RbKScF5 (rubidium potassium scandium fluoride) (Pmmm, #47), keeping the RbKAlF5 lattice
functional: HSE06
theoretical band gap Eg: 9.1 eV

CuPd2 (I4/mmm)
functional: PBEsol
theoretical band gap Eg: 0.0 eV

intermetallic LaAgInGa2 (Imm2, #44)
functional: r2SCAN
theoretical band gap Eg: 0.0 eV

ScInN2 (scandium indium nitride) (R3m, #160)
functional: HSE06
theoretical band gap Eg: 2.2 eV

Sn2TaNbO7 (Cm)
functional: revTPSS
theoretical band gap Eg: 1.7 eV

LiF (Fm-3m), +1.6% biaxial strain in the (110) plane, other dimensions held
functional: DD-r²SCANH
theoretical band gap Eg: 15.2 eV
experimental value: unstrained LiF (NaCl structure, Fm-3m): band gap = 13.6 eV

BaTe (barium telluride) (Pm-3m, #221), at 1.5 gigapascals
functional: r²SCANh
theoretical band gap Eg: 1.6 eV

alpha-Bi2SeO5, (001) in-plane biaxial strain of +3%
functional: M06-HF
theoretical band gap Eg: 10.4 eV

Pt6GaGe (platinum gallium germanide) (I-42m, #121)
functional: PBEsol
theoretical band gap Eg: 0.0 eV

intermetallic MnCo2Pb (Fm-3m, #225)
functional: PBEsol+SOC
theoretical band gap Eg: 0.0 eV

CdInGaSe2Te2 (C2, #5), at 3 gigapascals
functional: HSE06
theoretical band gap Eg: 1.9 eV

intermetallic BaCa3Pd (Pm-3m, #221)
functional: HSE06
theoretical band gap Eg: 0.0 eV

BaSiP2O8 (C2/m, #12), under uniaxial strain of -3% in the [010] direction
functional: AK13
theoretical band gap Eg: 7.7 eV

Hg3TeS2 (C2, #5)
functional: r2SCAN
theoretical band gap Eg: 1.5 eV

LaLuV2O8 (I-4m2), +0.5% biaxial strain in the (001) plane
functional: r2SCAN
theoretical band gap Eg: 3.4 eV

SrCaO2 (strontium calcium oxide) (R-3m, #166)
functional: HSE06
theoretical band gap Eg: 4.9 eV